compound; space group; case; method; lowest optical phonon frequency at Γ (imaginary shown as negative) [cm^-1]
ordered Li3OCl0.5Br0.5; P4/mmm, tetragonal; biaxially strained by +2% in the (001) plane, cell otherwise fixed; GGA-PBEsol; 102.2